Computed values

PBEsol run on rocksalt zinc oxide (remark: this method missed its lab check; the relaxation didn't fully converge; the gap is narrow, which makes responses unsure) finished: static dielectric constant (at 0 K) = 26.1
r2SCAN+rVV10 with PBEsol's Born charges and ε∞ run on cubic strontium germanate (remark: its symmetry isn't settled; the gap is narrow, which makes responses unsure) finished: static dielectric constant (at 0 K) = 20.3